DFT results

Ga6NP3As2 [Pm] was studied in HSE (remark: doubtful: it includes the strain energy of another functional's geometry), where its energy of formation equals -0.4 eV/atom.
Sn_Si in Hf₅Si₃ [#193] (1 in 18) was studied in DFT-LDA (remark: doubtful: it includes the strain energy of another functional's geometry), where its substitution energy equals 1.2 eV.
Within HSE, a neutral O vacancy (site 3 of 3) in LiMnBO3 [P-6] (36-atom cell) (remark: not the ground state) is found to have a calculated widest gap near the Fermi level of 3.108 eV, a calculated gap between filled and empty levels of 3.108 eV, a net spin moment of the cell of 30 μB and a largest spin moment on one atom of 4.439 μB.
Within MACE-MPA-0 (machine-learned potential), the (100) surface of BaIrRhP2 [I-4m2] (5.9 Å film) (remark: doubtful: the cells may differ in a second way, such as a distortion that only some of them made, so their differences needn't come from the stated change) is found to have a surface energy of 1.0 J/m2.